ordered Sn0.5Ge0.5O2 (No. 88) by B3LYP => calculated largest energy gap near the Fermi level 2.851 eV, calculated gap between the highest occupied and lowest unoccupied levels 2.851 eV
EuAl4 (No. 139) by DFT-PBEsol => near-Fermi-level density of states (DOS, window half-width ≈ 0.4 eV) 0.689 states/eV per atom, DOS spin polarization near EF 49.77 %, maximum spin magnetic moment on a single atom 6.713 μB